DFT results

Formula	Space group	System	Method	net magnetic moment μ [μB per atom]
Tb2CuInC	P4/mmm	-	r2SCAN meta-GGA	2.50
HfMn2Co2Zn	P-4m2, tetragonal	2:2 superlattice	r2SCAN meta-GGA	1.38